| Crystal | Space group | Functional | Bader charge on Se [e] |
|---|---|---|---|
| LiGaSe2 | Pna21 | DFT (r2SCAN) | -1.00 |